{"formula": "amorphous SiO2 bearing 4.1 silicon-bound CH3 groups per square nanometer", "case": "C atom (in C5H10O2; bonded to 4 C) of reacted tBuCOOH (turned into C6H13O2 (with CH3 from the slab, on Si)), at a coverage of 0.69/nm²", "xc": "r2SCAN on r2SCAN+rVV10 geometries", "remark": "one small patch, and a learned potential made the glass; other products may be lower", "ground-state Bader charge of C [e]": 0.09, "q_Bader(C) with the core hole (hole charge included) [e]": -0.97, "core-hole-induced increase in the adsorbate's Bader electron count (overestimates CT)": 0.20}
{"formula": "Ir(111) with a quarter monolayer of O adsorbed at fcc hollows in a (2×2) pattern", "case": "C atom (bonded to 3 H and Si; one of 3 alike) of intact adsorbed SiMe3(OMe), at a coverage of 0.98/nm²", "xc": "r2SCAN on r2SCAN+rVV10 geometries", "remark": "a bond of the surface opens", "ground-state Bader charge of C [e]": -0.70, "range of initial-state C 1s core-level shifts among like atoms (max − min) [eV]": 0.21}
{"formula": "bare Ru(0001)", "case": "C atom (in C5H7CuO2; bonded to O and 2 C; one of 2 alike) of the adsorbed product of the step Cu(acac)2 → Cu(acac)* + acac*, coverage 0.99 per nm²", "xc": "r2SCAN on r2SCAN+rVV10 geometries", "remark": "the product may have lower forms", "ground-state Bader charge of C [e]": 0.88, "q_Bader(C) with the core hole (hole charge included) [e]": -0.34, "core-hole-induced increase in the adsorbate's Bader electron count (overestimates CT)": 0.95, "range of initial-state C 1s core-level shifts among like atoms (max − min) [eV]": 0.05}
{"formula": "hydroxylated monoclinic HfO2(-111), with 2.3 terminal OH and 2.3 bridging OH per nm²", "case": "C atom (bonded to 3 C and Ru; one of 3 alike) of intact adsorbed (2,4-dimethylpentadienyl)(ethylcyclopentadienyl)ruthenium, coverage 0.76 per nm²", "xc": "r2SCAN on r2SCAN+rVV10 geometries", "ground-state Bader charge of C [e]": -0.10, "q_Bader(C) with the core hole (hole charge included) [e]": -1.19, "core-hole-induced increase in the adsorbate's Bader electron count (overestimates CT)": 0.09, "range of initial-state C 1s core-level shifts among like atoms (max − min) [eV]": 0.18}